Simulation summary

SevenNet-0 (machine-learned potential) run on NaBa2PtO6 in P4/mmm finished: E_form = -1.32 eV atom⁻¹
HSE06 run on Ba3SrPb2O8 in Amm2 finished: mean atomic volume = 17.2 Å³/atom
HSE06 run on Pb4SSeTe2 in I4/mmm finished: volumetric mass density = 7.889 g/cc, mean nearest-neighbor separation = 3.047 Å, a = 6.334 Å, cell parameter along the c axis = 25.08 Å
OFR2 run on Hf5ZrSn2Ge in Amm2 finished: calculated band gap = 0.00 eV
SevenNet-l3i5+D3(BJ) (machine-learned potential) run on COSe in R3m, (10-10) plane strained biaxially by +4.5%, remaining dimensions unchanged finished: lowest zone-centre optic mode frequency (negative when imaginary) = 41.02 1/cm
HSE06 run on Ta2IrAl3 in P63/mmc finished: DOS near EF (about ±0.4 eV) = 0.392 states/eV per atom
PBEsol run on Pt2NiAgCo8 in P2/m, uniaxial strain ε = +1% along [010] finished: net magnetization = 1.26 μB/atom
PBEsol+DMFT run on ZrNiSi in P-62m finished: max. long-lived d moment (PM state) = 0.076 Bohr magnetons, largest instantaneous d-shell moment m_inst = 1.028 Bohr magnetons, mass enhancement m*/m = 1.181
HSE06 run on Sc4PtPd2Zn in R-3m finished: incompressibility = 111 GPa
MACE-MPA-0 (machine-learned potential) run on Eu2Au4GaGe3 in P-4m2 finished: incompressibility = 77 GPa
r2SCAN run on MoSi2C3 in Cmc21 finished: DOS near EF (about ±0.4 eV) = 0.388 states/eV per atom
AM05 run on FePd2Ni5 in I4/mmm, at 6 GPa finished: DOS near EF (about ±0.2 eV) = 0.910 states/eV per atom, spin polarization near EF = -57.53 %, maximum spin magnetic moment on a single atom = 2.800 Bohr magnetons